TiNaCs2Br6 (Fm-3m) was studied in r²SCAN, where its maximum spin magnetic moment on a single atom equals 0.936 μB.